DFT results

- Pmmn Cu3Al(100) with one adsorbed C atom per cell, 92 Å² surface cell, with the a axis shorter than b: r2SCAN average Al–C bond length between deposited atoms and the substrate 1.99 Å, average Cu–C bond length between deposited atoms and the substrate 1.96 Å